First-principles data

Compound & Space group & System & Theory & Remark & Result \\
\hline
PdNiSi$_{2}$ & No. 31 & (010)-oriented surface, 10.7 Å film & DFT (PBEsol) & - & E$_{surf}$ 1.92 J/m² \\
SiGe & P63mc & - & DFT (PBE) & doubtful: it includes the strain energy of another functional's geometry & E$_{form}$ 0.04 eV per atom \\